Simulation summary

A rubidium atom occupying a cesium lattice site (Rb_Cs) in Cs2NaErF6 (I4/mmm, #139) (1 out of 6) was studied in MACE-MPA-0 (machine-learned potential) (remark: not the ground state), where its ΔE_sub equals 0.04 eV.

Within HSE06, C substituting for N in Y2InN (R-3m) (1 in 7) is found to have a ΔE_sub of 2.26 eV.

A silver atom occupying a nickel lattice site (Ag_Ni) (site 2 of 2) in MnNi6Sb (P-6m2, #187) (1 out of 18) was studied in PBEsol (remark: not the ground state), where its ΔE_sub equals 1.08 eV.

Within LDA, As substituting for Se (next to 2 Cd and 2 Zn) in Cd2ZnSe3 (Imm2) (1 in 15) (remark: doubtful: it includes the strain energy of another functional's geometry) is found to have a ΔE_sub of 2.02 eV.